CsRb$_{3}$Pt$_{2}$Bi$_{2}$Sb$_{2}$ (Amm2, no. 38), 1/1 superlattice
functional: HSE
mean bond length at the Sb site for 3-fold coordination: 2.700 Å